Calculated properties

At the r2SCAN + SOC level, electrons in SnLa3O6 (R-3) shows a Seebeck coefficient at 900 K and a carrier concentration of 1e+18 cm⁻³ of -737 μV/K, a Seebeck coefficient at 900 K and a carrier concentration of 1e+19 cm⁻³ of -539 μV/K, a Seebeck coefficient at 900 K and a carrier concentration of 1e+20 cm⁻³ of -339 μV/K and a Seebeck coefficient at 900 K and a carrier concentration of 1e+21 cm⁻³ of -128 μV/K.
According to HSE06 + SOC, holes in Sb2Se2S (R3m) has a Seebeck coefficient at 900 K and a carrier concentration of 1e+18 cm⁻³ of 101 μV/K, a Seebeck coefficient at 900 K and a carrier concentration of 1e+19 cm⁻³ of 450 μV/K, a Seebeck coefficient at 900 K and a carrier concentration of 1e+20 cm⁻³ of 304 μV/K and a Seebeck coefficient at 900 K and a carrier concentration of 1e+21 cm⁻³ of 131 μV/K.
At the r2SCAN + SOC level, electrons in Cd4SiS6 (Cc) shows a Seebeck coefficient at 900 K and a carrier concentration of 1e+18 cm⁻³ of -450 μV/K, a Seebeck coefficient at 900 K and a carrier concentration of 1e+19 cm⁻³ of -257 μV/K and a Seebeck coefficient at 900 K and a carrier concentration of 1e+20 cm⁻³ of -101 μV/K.
According to r2SCAN + SOC, electrons in TlNdS2 (R-3m) has a Seebeck coefficient at 900 K and a carrier concentration of 1e+18 cm⁻³ of -769 μV/K, a Seebeck coefficient at 900 K and a carrier concentration of 1e+19 cm⁻³ of -570 μV/K, a Seebeck coefficient at 900 K and a carrier concentration of 1e+20 cm⁻³ of -373 μV/K and a Seebeck coefficient at 900 K and a carrier concentration of 1e+21 cm⁻³ of -181 μV/K.
According to HSE06 + SOC, electrons in α-NaAsF6 has a Seebeck coefficient at 900 K and a carrier concentration of 1e+18 cm⁻³ of -621 μV/K, a Seebeck coefficient at 900 K and a carrier concentration of 1e+19 cm⁻³ of -423 μV/K, a Seebeck coefficient at 900 K and a carrier concentration of 1e+20 cm⁻³ of -231 μV/K and a Seebeck coefficient at 900 K and a carrier concentration of 1e+21 cm⁻³ of -79 μV/K.
At the HSE06 + SOC level, electrons in ScAgBaS3 (P21/m) shows a Seebeck coefficient at 900 K and a carrier concentration of 1e+18 cm⁻³ of -586 μV/K, a Seebeck coefficient at 900 K and a carrier concentration of 1e+19 cm⁻³ of -389 μV/K, a Seebeck coefficient at 900 K and a carrier concentration of 1e+20 cm⁻³ of -197 μV/K and a Seebeck coefficient at 900 K and a carrier concentration of 1e+21 cm⁻³ of -56 μV/K.
According to HSE06 + SOC, holes in WNa3KO5 (C2/m) (remark: The holes are so heavy that they may hop rather than move in bands, which the calculation assumes) has a Seebeck coefficient at 900 K and a carrier concentration of 1e+18 cm⁻³ of 848 μV/K, a Seebeck coefficient at 900 K and a carrier concentration of 1e+19 cm⁻³ of 649 μV/K, a Seebeck coefficient at 900 K and a carrier concentration of 1e+20 cm⁻³ of 451 μV/K and a Seebeck coefficient at 900 K and a carrier concentration of 1e+21 cm⁻³ of 253 μV/K.
According to r2SCAN + SOC, electrons in CrMnK3O8 (R3m) (remark: The undoped crystal's own electrons and holes change the coefficient by 10 μV/K or more up to 10¹⁸ per cm³ at 600 K and up to 10²⁰ at 900 K, and the second set's often at heavier doping and lower temperature too. Those values, of which some even have their sign reversed, hang on the gap, and on giving electrons and holes the same relaxation time. r2SCAN usually makes a gap too narrow. HSE06 gives these bands a gap of 2.05 eV; The electrons are so heavy that they may hop rather than move in bands, which the calculation assumes) has a Seebeck coefficient at 900 K and a carrier concentration of 1e+18 cm⁻³ of 456 μV/K, a Seebeck coefficient at 900 K and a carrier concentration of 1e+19 cm⁻³ of 85 μV/K, a Seebeck coefficient at 900 K and a carrier concentration of 1e+20 cm⁻³ of -442 μV/K and a Seebeck coefficient at 900 K and a carrier concentration of 1e+21 cm⁻³ of -263 μV/K.
At the r2SCAN + SOC level, holes in HgCu2GeSe2S2 (C2) (remark: The undoped crystal's own electrons and holes change the coefficient by 10 μV/K or more up to 10¹⁹ per cm³ at 300 K, up to 10²⁰ at 600 K and up to 10²⁰ at 900 K, and the second set's often at heavier doping and lower temperature too. Those values, of which some even have their sign reversed, hang on the gap, and on giving electrons and holes the same relaxation time. r2SCAN usually makes a gap too narrow. HSE06 gives these bands a gap of 0.74 eV) shows a Seebeck coefficient at 900 K and a carrier concentration of 1e+18 cm⁻³ of -65 μV/K, a Seebeck coefficient at 900 K and a carrier concentration of 1e+19 cm⁻³ of -20 μV/K, a Seebeck coefficient at 900 K and a carrier concentration of 1e+20 cm⁻³ of 241 μV/K and a Seebeck coefficient at 900 K and a carrier concentration of 1e+21 cm⁻³ of 163 μV/K.
At the HSE06 + SOC level, electrons in Na2N2H18B12 (P-3m1) shows a Seebeck coefficient at 900 K and a carrier concentration of 1e+18 cm⁻³ of -544 μV/K, a Seebeck coefficient at 900 K and a carrier concentration of 1e+19 cm⁻³ of -348 μV/K and a Seebeck coefficient at 900 K and a carrier concentration of 1e+20 cm⁻³ of -164 μV/K.
At the HSE06 + SOC level, electrons in Cd2BaLi2Ge2 (R-3m) shows a Seebeck coefficient at 900 K and a carrier concentration of 1e+18 cm⁻³ of -18 μV/K, a Seebeck coefficient at 900 K and a carrier concentration of 1e+19 cm⁻³ of -18 μV/K, a Seebeck coefficient at 900 K and a carrier concentration of 1e+20 cm⁻³ of -18 μV/K and a Seebeck coefficient at 900 K and a carrier concentration of 1e+21 cm⁻³ of -17 μV/K.
At the HSE06 + SOC level, holes in LiInI4O12 (P-1) shows a Seebeck coefficient at 900 K and a carrier concentration of 1e+18 cm⁻³ of 794 μV/K, a Seebeck coefficient at 900 K and a carrier concentration of 1e+19 cm⁻³ of 595 μV/K, a Seebeck coefficient at 900 K and a carrier concentration of 1e+20 cm⁻³ of 398 μV/K and a Seebeck coefficient at 900 K and a carrier concentration of 1e+21 cm⁻³ of 205 μV/K.
At the r2SCAN + SOC level, electrons in half-Heusler BiCuMg (remark: The undoped crystal's own electrons and holes change the coefficient by 10 μV/K or more up to 10²¹ per cm³ at 300 K, up to 10²¹ at 600 K and up to 10²¹ at 900 K, and the second set's often at heavier doping and lower temperature too. Those values hang on the overlap, and on giving electrons and holes the same relaxation time. r2SCAN can close a real gap. HSE06 gives these bands no gap) shows a Seebeck coefficient at 900 K and a carrier concentration of 1e+18 cm⁻³ of -10 μV/K, a Seebeck coefficient at 900 K and a carrier concentration of 1e+19 cm⁻³ of -10 μV/K, a Seebeck coefficient at 900 K and a carrier concentration of 1e+20 cm⁻³ of -11 μV/K and a Seebeck coefficient at 900 K and a carrier concentration of 1e+21 cm⁻³ of -18 μV/K.
According to r2SCAN + SOC, holes in Bi2Se2S (Immm) (remark: The undoped crystal's own electrons and holes change the coefficient by 10 μV/K or more up to 10¹⁹ per cm³ at 300 K, up to 10²⁰ at 600 K and up to 10²⁰ at 900 K, and the second set's often at heavier doping and lower temperature too. Those values, of which some even have their sign reversed, hang on the gap, and on giving electrons and holes the same relaxation time. r2SCAN usually makes a gap too narrow. HSE06 gives these bands a gap of 0.10 eV) has a Seebeck coefficient at 900 K and a carrier concentration of 1e+18 cm⁻³ of -69 μV/K, a Seebeck coefficient at 900 K and a carrier concentration of 1e+19 cm⁻³ of -46 μV/K, a Seebeck coefficient at 900 K and a carrier concentration of 1e+20 cm⁻³ of 132 μV/K and a Seebeck coefficient at 900 K and a carrier concentration of 1e+21 cm⁻³ of 126 μV/K.
At the HSE06 + SOC level, holes in ordered Ga0.5Al1.5O3 (P-1) shows a Seebeck coefficient at 900 K and a carrier concentration of 1e+18 cm⁻³ of 797 μV/K, a Seebeck coefficient at 900 K and a carrier concentration of 1e+19 cm⁻³ of 599 μV/K, a Seebeck coefficient at 900 K and a carrier concentration of 1e+20 cm⁻³ of 400 μV/K and a Seebeck coefficient at 900 K and a carrier concentration of 1e+21 cm⁻³ of 205 μV/K.
At the HSE06 + SOC level, electrons in HgCs2O2 (I4/mmm) shows a Seebeck coefficient at 900 K and a carrier concentration of 1e+18 cm⁻³ of -780 μV/K, a Seebeck coefficient at 900 K and a carrier concentration of 1e+19 cm⁻³ of -581 μV/K, a Seebeck coefficient at 900 K and a carrier concentration of 1e+20 cm⁻³ of -384 μV/K and a Seebeck coefficient at 900 K and a carrier concentration of 1e+21 cm⁻³ of -194 μV/K.
According to HSE06 + SOC, electrons in Cu2MoSe4 (I-42m) has a Seebeck coefficient at 900 K and a carrier concentration of 1e+18 cm⁻³ of -782 μV/K, a Seebeck coefficient at 900 K and a carrier concentration of 1e+19 cm⁻³ of -587 μV/K, a Seebeck coefficient at 900 K and a carrier concentration of 1e+20 cm⁻³ of -390 μV/K and a Seebeck coefficient at 900 K and a carrier concentration of 1e+21 cm⁻³ of -201 μV/K.
According to r2SCAN + SOC, holes in GaRbH2AsO4F3 (C2/c) (remark: The holes are so heavy that they may hop rather than move in bands, which the calculation assumes) has a Seebeck coefficient at 900 K and a carrier concentration of 1e+18 cm⁻³ of 858 μV/K, a Seebeck coefficient at 900 K and a carrier concentration of 1e+19 cm⁻³ of 660 μV/K, a Seebeck coefficient at 900 K and a carrier concentration of 1e+20 cm⁻³ of 461 μV/K and a Seebeck coefficient at 900 K and a carrier concentration of 1e+21 cm⁻³ of 262 μV/K.
According to HSE06 + SOC, electrons in ordered Cd0.5Zn0.5Te0.5Se0.5 (I212121) has a Seebeck coefficient at 900 K and a carrier concentration of 1e+18 cm⁻³ of -372 μV/K, a Seebeck coefficient at 900 K and a carrier concentration of 1e+19 cm⁻³ of -188 μV/K and a Seebeck coefficient at 900 K and a carrier concentration of 1e+20 cm⁻³ of -67 μV/K.
At the HSE06 + SOC level, electrons in Mg4Bi2O9 (P-3c1) shows a Seebeck coefficient at 900 K and a carrier concentration of 1e+18 cm⁻³ of -509 μV/K, a Seebeck coefficient at 900 K and a carrier concentration of 1e+19 cm⁻³ of -313 μV/K and a Seebeck coefficient at 900 K and a carrier concentration of 1e+20 cm⁻³ of -138 μV/K.
According to HSE06 + SOC, electrons in SnRhNb (F-43m) has a Seebeck coefficient at 900 K and a carrier concentration of 1e+18 cm⁻³ of -600 μV/K, a Seebeck coefficient at 900 K and a carrier concentration of 1e+19 cm⁻³ of -407 μV/K, a Seebeck coefficient at 900 K and a carrier concentration of 1e+20 cm⁻³ of -222 μV/K and a Seebeck coefficient at 900 K and a carrier concentration of 1e+21 cm⁻³ of -110 μV/K.
According to r2SCAN + SOC, holes in Si2Te (Cmcm) (remark: The undoped crystal's own electrons and holes change the coefficient by 10 μV/K or more up to 10²⁰ per cm³ at 300 K, up to 10²⁰ at 600 K and up to 10²⁰ at 900 K, and the second set's often at heavier doping and lower temperature too. Those values, of which some even have their sign reversed, hang on the overlap, and on giving electrons and holes the same relaxation time. r2SCAN can close a real gap. HSE06 gives these bands a gap of 0.05 eV) has a Seebeck coefficient at 900 K and a carrier concentration of 1e+18 cm⁻³ of -23 μV/K, a Seebeck coefficient at 900 K and a carrier concentration of 1e+19 cm⁻³ of -21 μV/K, a Seebeck coefficient at 900 K and a carrier concentration of 1e+20 cm⁻³ of 3 μV/K and a Seebeck coefficient at 900 K and a carrier concentration of 1e+21 cm⁻³ of 65 μV/K.
At the HSE06 + SOC level, holes in BaGeS2 (P21/c) shows a Seebeck coefficient at 900 K and a carrier concentration of 1e+18 cm⁻³ of 686 μV/K, a Seebeck coefficient at 900 K and a carrier concentration of 1e+19 cm⁻³ of 488 μV/K, a Seebeck coefficient at 900 K and a carrier concentration of 1e+20 cm⁻³ of 292 μV/K and a Seebeck coefficient at 900 K and a carrier concentration of 1e+21 cm⁻³ of 120 μV/K.
At the HSE06 level, holes in NbSmBa2O6 (Fm-3m) shows a Seebeck coefficient at 900 K and a carrier concentration of 1e+18 cm⁻³ of 871 μV/K, a Seebeck coefficient at 900 K and a carrier concentration of 1e+19 cm⁻³ of 672 μV/K, a Seebeck coefficient at 900 K and a carrier concentration of 1e+20 cm⁻³ of 474 μV/K and a Seebeck coefficient at 900 K and a carrier concentration of 1e+21 cm⁻³ of 278 μV/K.